Calculated properties

LAK on r²SCAN geometries predicts that an O atom (bonded to 2 In and 3 Zn at 1.99 to 2.29 Å) in amorphous In-Zn oxide (In:Zn = 1:2) (defect-free, quenched sample 4) (remark: such values missed their lab check; a learned potential made the glass) has a C_Q (e²qQ/h) of ¹⁷O of -2.46 MHz.